{"formula": "orthorhombic Au14SnSb", "sg": "Amm2", "xc": "DFT (r2SCAN)", "V/N [A^3/atom]": 19.3}